Task: estimate the PBE result for the Al_Zn defect (site 1 of 3) in trigonal ordered Mg0.25Zn0.75O (P3m1, #156) (1 in 12).
Answer: lattice constant a 3.287 Å, lattice constant c 10.54 Å, mean distance from the doped site to its 4 nearest neighbours 1.823 Å and change in volume per atom -0.176 %

Q: What does EAM (force field) give for the cubic AlMoTi2(110) surface (Fm-3m, #225) (6.7 Å film)?
A: The surface energy is 1.36 J/m².

Task: estimate the LDA result for monoclinic MoW3S4O4 (Cm, #8).
Answer: calculated band gap 0.73 eV

Task: estimate the PET-OMat-S (machine-learned potential) result for the Ti_i[0] defect in tetragonal TiZrPb2O6 (P4mm, #99) (30-atom cell, from the pure elements).
Answer: formation energy 1.88 eV

Q: What does PBEsol give for the tetragonal AlCu2Ag2(110) surface (I4mm, #107) (6.3 Å film)?
A: The work function is 4.63 eV.

Q: What does PBE give for the tetragonal InSc2Y2N5(110) surface (I4mm, #107) (4.7 Å film) (remark: doubtful: it includes the strain energy of another functional's geometry)?
A: The surface energy is 0.89 J/m².

Q: What does PBE give for a neutral O vacancy (site 2 of 5) in Bi2Se3O10 (C2/c) (30-atom cell, from the pure elements)?
A: The formation energy is 0.60 eV.

Task: estimate the HSE03 result for the trigonal SnMgN2(11-20) surface (P3m1, #156) (5.2 Å film).
Answer: electron affinity 4.78 eV